Computed values

[HSE06] free-standing 2H-WSe2 monolayer with Mo at the Se site (remark: such sites, shapes and spins missed their lab check): net spin magnetic moment (q = +1) = 1 Bohr magnetons, d_min(Mo–W) in charge state +1 = 2.54 angstrom, q_Bader(Mo), charge state +1 = 0.50 e, net spin magnetic moment (q = 0) = 2 Bohr magnetons, d_min(Mo–W) in charge state 0 = 2.61 angstrom, q_Bader(Mo), charge state 0 = 0.44 e
[HSE06] V_O defect in the interface region of a-SiO2 on a-InGaZnO4, interface model 2, distance to interface 1 = 6.6 Å, in a-InGaZnO4, nearest neighbors 3 × Ga, 1 × In (remark: one site in one model): net spin magnetic moment in charge state +1 = 1 Bohr magnetons, shortest Ga-Ga distance across the vacancy in charge state +1 = 3.39 angstrom, max. Hirshfeld spin per atom (Ga, q = +1) = 0.31 Bohr magnetons
[HSE06] an O vacancy with added 2 H near the interface of amorphous Al2O3 on amorphous InGa3Zn2O8, 1.2 Å into the amorphous Al2O3 from interface 1 (remark: one site in one model): net spin magnetic moment in charge state +2 = 0.00 Bohr magnetons
[HSE06] freestanding monolayer h-BN with Bi substituted at the B site (remark: such sites, shapes and spins missed their lab check): net spin magnetic moment (q = 0) = 0.0 Bohr magnetons, d_min(Bi–N) in charge state 0 = 2.09 angstrom, q_Bader(Bi), charge state 0 = 1.60 e, net spin magnetic moment (q = -1) = 1 Bohr magnetons, d_min(Bi–N) in charge state -1 = 2.15 angstrom, q_Bader(Bi), charge state -1 = 1.04 e
[HSE06+D3(BJ)] dangling bond on twofold Hf-coordinated O with H added near the interface between amorphous HfO2 and a WS2 monolayer, in the amorphous HfO2, 1.2 Å away from interface 1 (remark: one site in one model): net spin magnetic moment in charge state 0 = 0.00 Bohr magnetons
[HSE06] an adatom of In on free-standing monolayer 1T-SnS2 (remark: a carrier spreads over the cell; such sites, shapes and spins missed their lab check): net spin magnetic moment (q = 0) = 1 Bohr magnetons, d_min(In–S) in charge state 0 = 2.97 angstrom, vertical height of In above the outermost atomic layer of the monolayer, charge state 0 = 2.13 angstrom, q_Bader(In), charge state 0 = 0.72 e
[HSE06] Zn on Al's site near the interface of amorphous Al2O3 on amorphous InGaZn4O7, 5.2 Å into the amorphous Al2O3 from interface 1, at a site bonded to 4 O (remark: one site in one model): net spin magnetic moment in charge state +1 = 0.00 Bohr magnetons, distance from the Zn atom to its nearest bonded neighbor, O, in the +1 charge state = 1.853 angstrom, IAO atomic charge of Zn for the defect in charge state +1 = 1.55 e
[HSE06] an O vacancy near the interface of amorphous ZrO2 on amorphous SiO2, 2.7 Å into the amorphous ZrO2 from interface 1, at a site bonded to 3 Zr (remark: one site in one model): net spin magnetic moment in charge state +1 = 1 Bohr magnetons, shortest Zr-Zr distance across the vacancy in charge state +1 = 3.49 angstrom, max. Hirshfeld spin per atom (Zr, q = +1) = 0.45 Bohr magnetons
[HSE06] a-ZrO2/a-Al2O3 interface with a nearby oxygen vacancy, layer: amorphous Al2O3, distance from interface 2: 3.1 Å, bonded atoms: 3 Al (remark: one site in one model; the defect moves or rebonds away from this site): net spin magnetic moment in charge state +2 = 0.00 Bohr magnetons, shortest Al-Al distance across the vacancy in charge state +2 = 3.06 angstrom
[HSE06] Pd adatom on freestanding monolayer 1T-HfS2 (remark: such sites, shapes and spins missed their lab check): net spin magnetic moment (q = +2) = 2 Bohr magnetons, d_min(Pd–S) in charge state +2 = 2.37 angstrom, vertical height of Pd above the outermost atomic layer of the monolayer, charge state +2 = 1.20 angstrom, q_Bader(Pd), charge state +2 = 0.53 e, net spin magnetic moment (q = +1) = 1 Bohr magnetons, d_min(Pd–S) in charge state +1 = 2.38 angstrom
[HSE06] In_Se in free-standing monolayer InSe (remark: such sites, shapes and spins missed their lab check): net spin magnetic moment (q = +2) = 1 Bohr magnetons, net spin magnetic moment (q = +1) = 2 Bohr magnetons, net spin magnetic moment (q = 0) = 1 Bohr magnetons, net spin magnetic moment (q = -1) = 0.0 Bohr magnetons
[HSE06] Ag on Pt's site in free-standing monolayer 1T-PtS2 (remark: the spin is unsure; such sites, shapes and spins missed their lab check): net spin magnetic moment (q = -1) = 0.0 Bohr magnetons
[HSE06] an O vacancy near the interface of amorphous HfO2 on amorphous InGa3Zn2O8, 4.4 Å into the amorphous HfO2 from interface 1, at a site bonded to 3 Hf (remark: one site in one model): net spin magnetic moment in charge state 0 = 0.00 Bohr magnetons, shortest Hf-Hf distance across the vacancy in charge state 0 = 3.09 angstrom
[HSE06] interstitial Li inside the layer in free-standing monolayer 2H-MoTe2 (remark: the same atoms are lower as another defect; may be a broken-symmetry spin state; such sites, shapes and spins missed their lab check): net spin magnetic moment (q = -2) = 1 Bohr magnetons
[HSE06] interstitial C near the interface of SiO2 on 4H-SiC(11-20), 0.9 Å into the 4H-SiC from interface 1, bonded to 1 C + 2 Si at charge +2, bonded to 1 C + 3 Si at charge -2 (remark: one site in one model; the defect moves or rebonds away from this site): net spin magnetic moment in charge state 0 = 0.00 Bohr magnetons, nearest-neighbour distance of the C atom (C–C), q = 0 = 1.554 angstrom, IAO atomic charge of C for the defect in charge state 0 = -0.85 e
[HSE06] V_In–3H complex near the interface of a-HfO2 on a-In3GaZn2O8, in the amorphous In3GaZn2O8, 3.2 Å away from interface 1 (remark: one site in one model): net spin magnetic moment in charge state +2 = 0.00 Bohr magnetons
[HSE06] an N vacancy near the interface of SiO2 on GaN(1-100), 1.8 Å into the GaN from interface 2, at a site bonded to 4 Ga (remark: one site in one model): net spin magnetic moment in charge state -1 = 0.00 Bohr magnetons, shortest Ga-Ga distance across the vacancy in charge state -1 = 2.55 angstrom
[HSE06] an N vacancy near the interface of SiO2 on Si3N4, 1.1 Å into the amorphous SiO2 from interface 1, at a site bonded to 3 Si (remark: one site in one model; the defect moves or rebonds away from this site): net spin magnetic moment in charge state -1 = 0.00 Bohr magnetons, shortest Si-Si distance across the vacancy in charge state -1 = 2.94 angstrom
[HSE06] yttrium adatom on a free-standing trigonal-prismatic (2H) MoS2 monolayer (remark: the same atoms are lower as another defect; such sites, shapes and spins missed their lab check): net spin magnetic moment (q = +2) = 1 Bohr magnetons, d_min(Y–S) in charge state +2 = 2.58 angstrom, vertical height of Y above the outermost atomic layer of the monolayer, charge state +2 = 1.83 angstrom, q_Bader(Y), charge state +2 = 1.69 e, d_min(Y–S) in charge state +1 = 2.45 angstrom, vertical height of Y above the outermost atomic layer of the monolayer, charge state +1 = 1.47 angstrom
[HSE06] 2H-WS2 (monolayer, free-standing), defect: CN_S (remark: such sites, shapes and spins missed their lab check): net spin magnetic moment (q = +1) = 0.0 Bohr magnetons, net spin magnetic moment (q = 0) = 1 Bohr magnetons, net spin magnetic moment (q = -1) = 2 Bohr magnetons
[HSE06] SiO2/Si(001) interface (model 3), Si dangling bond (backed by three Si, a model of the Pb1 centre) near the interface, 1.1 Å deep in Si, measured from interface 1 (remark: one site in one model): net spin magnetic moment in charge state -1 = 0.00 Bohr magnetons, nearest-neighbour distance of the Si atom (Si–Si), q = -1 = 2.336 angstrom, IAO atomic charge of Si for the defect in charge state -1 = -0.39 e
[HSE06] near-interfacial O_i defect in an a-Al2O3/a-InGaZnO4 stack, z = 5.0 Å into a-Al2O3 (z = 0 at interface 2), bonding neighbors: q = 0, 2 Al + 1 O, and q = -2, 3 Al (remark: one site in one model): net spin magnetic moment in charge state -2 = 0.00 Bohr magnetons, distance from the O atom to its nearest bonded neighbor, Al, in the -2 charge state = 1.734 angstrom, IAO atomic charge of O for the defect in charge state -2 = -0.92 e
[r2SCAN] an extra Zn atom in hydrogenated amorphous silicon carbide (SiC:H) with 42% H, charge 0, mean over cells (remark: the glass is a bond-switching model): M_tot (migration transition state) = 0 Bohr magnetons, NN distance of Zn (migration transition state, TS) = 1.96 angstrom, transition-state strain energy of the glass matrix for migration = 2.40 eV
[HSE06] complex of one oxygen vacancy and one added hydrogen atom near the boundary between an amorphous Al2O3 film and bixbyite-phase In2O3(001), in bixbyite In2O3, 7.3 Å from interface 1 (remark: one site in one model; the passivant doesn't stay bonded at the defect; its depth differs with its charge): net spin magnetic moment in charge state +3 = 0.00 Bohr magnetons, distance from the H atom to its nearest bonded neighbor, O, in the +3 charge state = 1.002 angstrom, IAO atomic charge of H for the defect in charge state +3 = 0.37 e